- zinc-blende ZnS [F-43m], Cr substituting for Zn, 1 in 16: r²SCAN+rVV10 total magnetic moment per cell 4 μB, maximum site-projected spin moment 3.462 μB
- GeO6Si2 [C2/c], Ga replacing Ge, 1 out of 4: DFT (PBEsol) total magnetic moment per cell 1 μB, maximum site-projected spin moment 0.137 μB
- Ba3NaO6Ru [R-3c], Fe replacing Ru, 1 out of 4: r²SCAN+rVV10 (remark: not the ground state) total magnetic moment per cell 12 μB, maximum site-projected spin moment 2.558 μB
- Ba2O6SeSr [Fm-3m], Br replacing O, 1 out of 24: r²SCAN+D3(BJ) total magnetic moment per cell 1 μB, maximum site-projected spin moment 0.155 μB
- Ba2IrMnO6 [Fm-3m], neutral Mn vacancy, periodic cell with 40 atoms: HSE06 hybrid DFT (remark: doubtful) total magnetic moment per cell 5.748 μB, maximum site-projected spin moment 3.885 μB
- tetragonal spinel Cu2GeO4, P replacing O, 1 out of 16: r2SCAN meta-GGA (remark: doubtful: the moment doesn't fit the electron count, so bands are partly filled on this k-mesh) total magnetic moment per cell 0.875 μB, maximum site-projected spin moment 0.676 μB
- stannite CdCu2SnTe4, Mn replacing Cu, 6.25% Mn substitution: DFT-LDA (remark: doubtful: the moment doesn't fit the electron count, so bands are partly filled on this k-mesh) total magnetic moment per cell 4.75 μB, maximum site-projected spin moment 4.550 μB
- FeKMo2O8 [P-3m1], neutral O vacancy (1-fold site), periodic cell with 36 atoms: r2SCAN meta-GGA (remark: doubtful) total magnetic moment per cell 13 μB
- CrHf4N3 [P6_3/mmc], C replacing N (site 2 of 2), 16.7% C substitution: AM05 (remark: doubtful) total magnetic moment per cell 4.264 μB
- GeO5SnSr [C2/c], Bi replacing Ge, 1 out of 4: vdW-DF total magnetic moment per cell 0.926 μB, maximum site-projected spin moment 0.197 μB
- anatase O2Ti, Bi replacing Ti, 1 out of 10: r²SCAN+D3(BJ)-ATM total magnetic moment per cell 1 μB, maximum site-projected spin moment 0.148 μB
- C3Mg2 [Pnnm], Ta replacing Mg, 1 out of 16: DFT (PBEsol) (remark: doubtful) total magnetic moment per cell 0.126 μB, maximum site-projected spin moment 0.025 μB
- As2Ba2MnO8 [P-1], neutral O vacancy (site 2 of 4), periodic cell with 26 atoms: r2SCAN meta-GGA total magnetic moment per cell 10 μB, maximum site-projected spin moment 4.282 μB
- CuScSe4Zr [Imma], neutral Se vacancy (next to 1 Cu, 2 Sc and 1 Zr), periodic cell with 28 atoms: HSE06 hybrid DFT (remark: doubtful) total magnetic moment per cell 0.500 μB, maximum site-projected spin moment 0.087 μB
- AlBrI2 [Cm], neutral Al vacancy, periodic cell with 36 atoms: optPBE-vdW (remark: doubtful) total magnetic moment per cell 0.217 μB, maximum site-projected spin moment 0.030 μB
- Y3CuSiSe7 [P63], neutral Li interstitial, 24-atom cell: r²SCAN+D3(BJ) (remark: doubtful) total magnetic moment per cell 0.377 μB, maximum site-projected spin moment 0.075 μB
- MgN8Sc6Sn [P-42m], neutral N vacancy (next to 3 Sc and 1 Sn), periodic cell with 32 atoms: r²SCAN+rVV10 total magnetic moment per cell 1 μB, maximum site-projected spin moment 0.102 μB
- CdP2Si [I-42d], neutral antisite P on the Si sublattice, periodic cell with 40 atoms: r2SCAN meta-GGA total magnetic moment per cell 0.991 μB, maximum site-projected spin moment 0.114 μB
- Cl6FeRbSc [P312], neutral interstitial Rb, periodic cell with 27 atoms: WC total magnetic moment per cell 11 μB, maximum site-projected spin moment 3.230 μB
- rock-salt NY, Ru replacing Y, 25% Ru substitution: r2SCAN meta-GGA total magnetic moment per cell 1 μB, maximum site-projected spin moment 0.633 μB
- HKRb2Te [P4/mmm], Bi replacing Te, 1 out of 8: r²SCAN+D4 total magnetic moment per cell 1 μB, maximum site-projected spin moment 0.687 μB
- HSSc [P-6m2], Cd replacing Sc, 1 out of 8: r²SCAN-L (remark: doubtful: the moment doesn't fit the electron count, so bands are partly filled on this k-mesh) total magnetic moment per cell 0.630 μB, maximum site-projected spin moment 0.052 μB
- Cd2S2SeZn [Cm], Au replacing Zn, 1 out of 5: DFT (PBEsol) (remark: doubtful: it relaxed to a cell whose proportions differ from the given one's by over 8%) total magnetic moment per cell 0.250 μB, maximum site-projected spin moment 0.065 μB
- Cr5KS8 [C2/m], neutral S vacancy (site 1 of 4), periodic cell with 28 atoms: r²SCAN+rVV10 (remark: not the ground state) total magnetic moment per cell 32 μB, maximum site-projected spin moment 3.233 μB
- S3SnSr [R-3], vanadium replacing Sn, 1 out of 6: r2SCAN meta-GGA total magnetic moment per cell 1 μB, maximum site-projected spin moment 1.059 μB
- Ge3Y5 [P6_3/mcm], Cr replacing Ge, 1 out of 12: vdW-DF (remark: doubtful) total magnetic moment per cell 2.92 μB
- HgMgS3Zn [P3m1], Ag replacing Hg (site 2 of 2), 1 out of 6: DFT-LDA (remark: doubtful: the moment doesn't fit the electron count, so bands are partly filled on this k-mesh) total magnetic moment per cell 0.535 μB, maximum site-projected spin moment 0.077 μB
- LaBiAl2O6 [R32], Pb substituting for Bi, 1 in 4: DFT (PBEsol) total magnetic moment per cell 0.988 μB, maximum site-projected spin moment 0.188 μB
- NaGaAs [C2/m], neutral Ga-on-As antisite, 36-atom cell: SCAN+rVV10 (remark: doubtful) total magnetic moment per cell 0.489 μB, maximum site-projected spin moment 0.058 μB
- melilite-type Ge2MnOS6Sr2, In replacing Ge, 1 out of 8: HSE06 hybrid DFT (remark: not the ground state) total magnetic moment per cell 19 μB, maximum site-projected spin moment 4.437 μB
- Ba2La2NiO12Te2 [R-3], neutral antisite La on the Te sublattice, periodic cell with 38 atoms: r²SCAN+rVV10 total magnetic moment per cell 1 μB, maximum site-projected spin moment 1.688 μB
- α-BiClO3Se, Sb replacing Se, 1 out of 4: r2SCAN meta-GGA total magnetic moment per cell 1 μB, maximum site-projected spin moment 0.165 μB